Computed values

| Compound | Symmetry | System | Functional | Remark | Result |
|---|---|---|---|---|---|
| monoclinic hafnia | No. 14 | (Mg_Hf–Cu_i) defect complex, charge -1, atom: O with 2 Hf at 2.02 to 2.11 Å, 1 Mg at 2.10 Å and 1 Cu at 2.16 Å, 2.1 Å from the defect | HSE06 ΔSCF on r2SCAN geometries | such values missed their lab check | core-level O 1s binding-energy shift (relative to the same site in the perfect crystal) -0.53 eV; core-level O 1s binding-energy shift (relative to the mean over O's sites in the perfect crystal) -0.79 eV |
| ordered Hf0.5Zr0.5O2 | No. 7 | (La_Zr–H_i) defect complex, polar orthorhombic phase, Hf and Zr in alternate (001) planes, charge 0, atom: O with 1 H at 0.97 Å, 1 Zr at 2.13 Å, 1 Hf at 2.24 Å and 1 La at 2.47 Å, 1.0 Å from the defect | r2SCAN ΔSCF | such values missed their lab check | core-level O 1s binding-energy shift (relative to the same site in the perfect crystal) 2.22 eV; core-level O 1s binding-energy shift (relative to the mean over O's sites in the perfect crystal) 2.00 eV; initial-state part of the O 1s shift (relative to the same site in the perfect crystal) 1.45 eV; final-state (screening) part of the O 1s shift (relative to the same site in the perfect crystal) 0.77 eV |
| amorphous HfO2 on single-layer WSe2 | - | O atom (bonded to 2 Hf at 1.93 to 1.98 Å with an angle of 109°; 3.0 Å from the defect's centre; 1.2 Å into the amorphous HfO2 from the interface) at an O dangling bond (backed by one Hf) with Cl in place of the O (charge 0; 1.2 Å into the amorphous HfO2 from the interface) in a stack | r2SCAN ΔSCF on HSE06+D3(BJ) geometries | atoms' shifts narrowly missed their lab check; one small model of the interface | core-level O 1s binding-energy shift (relative to the same atom without the defect) -0.25 eV |
| amorphous Ga-Zn-O with Ga:Zn = 5:1 | - | O atom (of a hydroxyl; neighbours Ga at 1.90 Å (which has 4 O), Ga at 1.90 Å (4 O); H at 0.969 Å; 0.97 Å from the defect) at interstitial H (charge +1; as a hydroxyl; nearest metals Ga at 2.5 Å, Ga at 2.5 Å, Ga at 2.8 Å, Zn at 3.1 Å and Zn at 3.3 Å) | LAK ΔSCF on r2SCAN geometries | a learned potential made the glass; without the cell's charged background, about 0.2 eV higher per unit of positive charge | core-level O 1s binding-energy shift (relative to its element's mean in the defect-free film) 2.24 eV |
| amorphous In-Zn-O with In:Zn = 1:2 | - | O atom (neighbours Zn at 1.92 Å (which has 3 O), In at 2.10 Å (5 O), Zn at 2.11 Å (5 O), In at 2.19 Å (5 O); 2.94 Å from the defect) at an O vacancy holding one H (charge +1; as H on metal; the missing O was bonded to 1 In and 3 Zn; nearest metals Zn at 1.9 Å, Zn at 1.9 Å, In at 2.4 Å, Zn at 2.8 Å and In at 3.0 Å) | HSE06 ΔSCF on r2SCAN geometries | not checked against measurements; a learned potential made the glass; includes a lasting rearrangement of the glass; without the cell's charged background, about 0.2 eV higher per unit of positive charge | core-level O 1s binding-energy shift (relative to its element's mean in the defect-free film) 0.16 eV |
| amorphous In-Zn-O with In:Zn = 1:3 | - | O atom (of a hydroxyl; neighbours Zn at 2.00 Å (which has 4 O), Zn at 2.08 Å (4 O), Zn at 2.10 Å (4 O); H at 0.972 Å; 0.97 Å from the defect) at interstitial H (charge -1; as a hydroxyl; nearest metals In at 2.5 Å, Zn at 2.5 Å, Zn at 2.6 Å, Zn at 2.6 Å and Zn at 2.7 Å) | LAK ΔSCF on r2SCAN geometries | a learned potential made the glass; it may ionize in a larger cell; metals trap two of the electrons, and in HSE06 such forms are almost never as stable as charge +1; includes a lasting rearrangement of the glass; without the cell's charged background, about 0.2 eV higher per unit of positive charge | core-level O 1s binding-energy shift (relative to its element's mean in the defect-free film) 1.73 eV |
| bixbyite indium(III) oxide | No. 206 | (Zr_In–F_i) defect complex, charge 0, on the In site with 6 O at 2.13 to 2.23 Å, atom: O with 1 Zr at 2.07 Å, 3 In at 2.08 to 2.61 Å and 1 F at 2.39 Å, 2.1 Å from the defect | PBEsol ΔSCF on r2SCAN geometries | such values missed their lab check | core-level O 1s binding-energy shift (relative to the perfect crystal) -0.38 eV |
| amorphous multicomponent oxide with In, Ga and Zn cations in a mole ratio of 5:1:6 | - | O atom (neighbours Ga at 1.85 Å (which has 4 O), Zn at 1.94 Å (4 O), In at 2.14 Å (6 O)), melt-quench model no. 7, without defects | HSE06 ΔSCF on r2SCAN geometries | not checked against measurements; a learned potential made the glass | core-level O 1s binding-energy shift (relative to its element's mean in the defect-free film) 0.12 eV |
| alpha-tin monoxide | - | (N_O–V_O) defect complex, charge +1, atom: O with 4 Sn at 2.15 to 2.42 Å, 2.4 Å from the defect | HSE06 ΔSCF on r2SCAN geometries | such values missed their lab check | core-level O 1s binding-energy shift (relative to the perfect crystal) 0.19 eV |
| amorphous Ga-Zn-O with Ga:Zn = 1:5 | - | O atom (of a hydroxyl; neighbours Zn at 1.95 Å (which has 4 O), Zn at 2.00 Å (4 O); H at 0.983 Å; 0.98 Å from the defect) at interstitial H (charge +1; as a hydroxyl; nearest metals Zn at 2.4 Å, Zn at 2.6 Å, Zn at 3.1 Å, Ga at 3.1 Å and Zn at 3.1 Å) | r2SCAN ΔSCF | a learned potential made the glass; without the cell's charged background, about 0.2 eV higher per unit of positive charge | core-level O 1s binding-energy shift (relative to its element's mean in the defect-free film) 1.34 eV |
| amorphous HfO2 film on amorphous In2O3 | - | O atom (bonded to 4 In at 2.08 to 2.31 Å; 2.1 Å from the defect's centre; 3.2 Å into the amorphous In2O3 from the interface) at an O vacancy (charge +2; 1.3 Å into the amorphous In2O3 from the interface) in a stack | HSE06 ΔSCF | atoms' shifts narrowly missed their lab check; one small model of the interface; includes a wider rearrangement of the stack | core-level O 1s binding-energy shift (relative to the same atom without the defect) 1.09 eV |
| amorphous HfO2 film on amorphous In3GaZn2O8 | - | O atom (bonded to 3 Hf at 2.06 to 2.18 Å; 2.5 Å from the defect's centre; 0.8 Å into the amorphous HfO2 from the interface) at N on O's site with added H (charge 0; 0.9 Å into the amorphous In3GaZn2O8 from the interface) in a stack | HSE06 ΔSCF | atoms' shifts narrowly missed their lab check; one small model of the interface | core-level O 1s binding-energy shift (relative to the mean line inside the amorphous HfO2 without the defect) 0.08 eV |
| m-phase HfO2(010) film between TiN(001) contacts with 7.5 added oxygen atoms per square nanometer | - | O atom (bonded to 3 Hf at 2.03 to 2.08 Å; 0.2 Å from the defect's centre; 4.2 Å into the monoclinic HfO2(010) from the electrode's outer plane) at an O vacancy (4.1 Å into the monoclinic HfO2(010) from the electrode's outer plane) in a stack | r2SCAN ΔSCF | atoms' shifts narrowly missed their lab check; one small model of the interface; includes a wider rearrangement of the stack; atoms move off their sites; the defect has rebonded away from its first site; a lower structure may be missing | core-level O 1s binding-energy shift (relative to the same atom without the defect) 0.83 eV |
| amorphous Al2O3 on amorphous In3GaZn2O8 | - | O atom (bonded to 1 H at 0.97 Å, 1 Al at 2.08 Å, 1 Zn at 2.08 Å and 1 Ga at 2.12 Å; bonded to the added H; 0.6 Å into the amorphous In3GaZn2O8 from the interface) at Ti on In's site with added H (charge +2; 1.9 Å into the amorphous In3GaZn2O8 from the interface) in a stack | r2SCAN ΔSCF on HSE06 geometries | atoms' shifts narrowly missed their lab check; one small model of the interface | core-level O 1s binding-energy shift (relative to the mean line inside the amorphous In3GaZn2O8 without the defect) 2.47 eV |
| alpha-aluminum oxide | - | (Y_Al–V_O) defect complex, charge 0, atom: O with 3 Al at 1.83 to 1.93 Å and 1 Y at 2.44 Å, 2.4 Å from the defect | PBEsol ΔSCF on r2SCAN geometries | such values missed their lab check | core-level O 1s binding-energy shift (relative to the perfect crystal) -0.53 eV |
| Si(111) with a full monolayer of H, one bound to each top Si atom | - | O atom (in C3H7O; bonded to C, and to Si of the surface) of reacted acetone (turned into C3H7O (with H from the slab, on Si)), 0.87 nm⁻² coverage | r2SCAN ΔSCF on r2SCAN+rVV10 geometries | not checked against measurements; other products may be lower | core-level O 1s binding-energy shift (relative to O bonded to C in gaseous acetone) -1.68 eV; initial-state part of the O 1s shift (relative to O bonded to C in gaseous acetone) 0.65 eV; final-state (screening) part of the O 1s shift (relative to O bonded to C in gaseous acetone) -2.33 eV |